DFT results

| Formula | Symmetry | Case | Theory | Remark | Surface formation energy [J m-2] |
|---|---|---|---|---|---|
| Pd1 Pt1 Si1 | Amm2, orthorhombic | (010) surface plane, d_slab = 9.3 Å | DFT-r2SCAN | doubtful: the cells may differ in a second way, such as a distortion that only some of them made, so their differences needn't come from the stated change | 1.91 |
| Cu3 In2 | P-3m1, trigonal | (0001) surface plane, d_slab = 5.4 Å | DFT-HSE06 | doubtful: it includes the strain energy of another functional's geometry | 0.87 |
| Cd1 In1 P1 S1 | R3m, rhombohedral | (11-20) surface plane, d_slab = 4.1 Å | HSE03 | doubtful: it includes the strain energy of another functional's geometry | 0.42 |
| Pb3 Se2 Sn2 Te3 | R3m, rhombohedral | (11-20) surface plane, d_slab = 8.8 Å | DFT-PBEsol | - | 0.33 |
| Ge1 Hg1 Rb2 Se4 | I-4, tetragonal | (100) surface plane, d_slab = 3.9 Å | mBEEF | doubtful: it includes the strain energy of another functional's geometry | 0.20 |
| B1 Ga1 Ta4 | P4/mcc, tetragonal | (101) surface plane, d_slab = 9.6 Å | SOGGA | doubtful: it includes the strain energy of another functional's geometry | 3.29 |
| Ga1 O3 Sc1 | P6₃/mmc, hexagonal | (10-10) surface plane, d_slab = 11.4 Å | r²SCAN+rVV10 | doubtful: it includes the strain energy of another functional's geometry | 1.08 |
| Cr1 Mn1 Nb2 | Fm-3m, cubic | (110) surface plane, d_slab = 10.8 Å | DFT-r2SCAN | - | 2.18 |
| CaAs2 | P21/m | (010) surface, 5.7 Å film | SCAN | doubtful: it includes the strain energy of another functional's geometry | 0.80 |
| Ru1 V7 | I4/mmm, tetragonal | (100) surface plane, d_slab = 8.4 Å | DFT-HSE06 | doubtful: it includes the strain energy of another functional's geometry | 2.88 |
| Ir2 Mg1 Nb2 | P4/mbm, tetragonal | (100) surface plane, d_slab = 15.3 Å | DFT-r2SCAN | - | 2.63 |
| Co4 Ga3 Zn1 | R-3m, rhombohedral | (10-10) surface plane, d_slab = 4.6 Å | DFT-HSE06 | doubtful: it includes the strain energy of another functional's geometry | 0.88 |
| Ba1 In5 Y4 | P4/mmm, tetragonal | (110) surface plane, d_slab = 8.0 Å | DFT-r2SCAN | - | 0.81 |
| Ag1 In2 Ni2 | P3m1, trigonal | (11-20) surface plane, d_slab = 4.3 Å | HSEsol | doubtful: it includes the strain energy of another functional's geometry | 1.19 |
| ZnInAsSe | R3m | (11-20) surface, 8.3 Å film | r²SCAN+SOC | doubtful: it includes the strain energy of another functional's geometry | 0.45 |
| TiAg2Cu3Al4 | Cm | (010) surface, 8.3 Å film | PET-OMat-S (machine-learned potential) | - | 1.04 |
| MgSc3In2 | P4/mmm | (110) surface, 7.5 Å film | r²SCAN+rVV10 | - | 1.29 |
| Si1 Ta1 Zr1 | I4/mmm, tetragonal | (001) surface plane, d_slab = 14.6 Å | GAM | doubtful: it includes the strain energy of another functional's geometry | 1.94 |
| Mg4 Zn3 | P6₃/m, hexagonal | (0001) surface plane, d_slab = 4.6 Å | DFT-r2SCAN | - | 0.74 |
| Mg2Cd3Te5 | Imm2 | (100) surface, 9.2 Å film | DFT (LDA) | doubtful: it includes the strain energy of another functional's geometry | 0.37 |
| Co2 Fe2 Ni1 | R3m, rhombohedral | (11-20) surface plane, d_slab = 4.9 Å | DFT-HSE06 | doubtful: it includes the strain energy of another functional's geometry | 1.84 |
| PtIn5 | I4/mcm | (110) surface, 7.0 Å film | HISS | doubtful: it includes the strain energy of another functional's geometry | 0.61 |
| C1 Si1 V3 | Pnma, orthorhombic | (001) surface plane, d_slab = 5.6 Å | rev-vdW-DF2 | doubtful: it includes the strain energy of another functional's geometry | 3.04 |
| Sb2 Sn1 Sr2 | P4/mbm, tetragonal | (100) surface plane, d_slab = 12.3 Å | HSEsol+SOC | doubtful: it includes the strain energy of another functional's geometry | 0.40 |